SrAgTeF in P4/nmm, (102) surface, ending in AgF over Te; DFT-r2SCAN; surface energy γ: 0.40 J m-2
Zn2Ti3O8(31-1) surface in C2/m, #12, terminated by O over O and Ti; DFT-r2SCAN; surface energy γ: 0.74 J m-2